DFT results

Calculations on monoclinic O$_3$SSr (space group P2$_1$/m) with DFT (PBEsol) yield a cell length a of 4.403 angstrom, a b-axis length of 5.250 angstrom, a unit-cell parameter c of 6.255 angstrom, a density of 4.006 g/cm³, a mean nearest-neighbour distance of 1.753 angstrom and a conventional-cell β of 106.0 degrees. Measurements on O3SSr (orthorhombic) find a density of 3.9 g/cm³.

Calculations on an atomically thin sheet of GaSe (bilayer, one layer rotated by 180°, Se at the hollow site) with PBE+D3(BJ) yield a cell length a of 3.773 angstrom, a mean nearest-neighbour distance of 2.462 angstrom, a thickness d from the bottommost to the topmost atom of 12.72 angstrom and a vertical separation of the two layer centers of 7.910 angstrom.